Calculated properties

We ran DFT-PBEsol on MgCdHg4S6 (Cm) and found that its calculated smallest direct gap is 0.356 eV.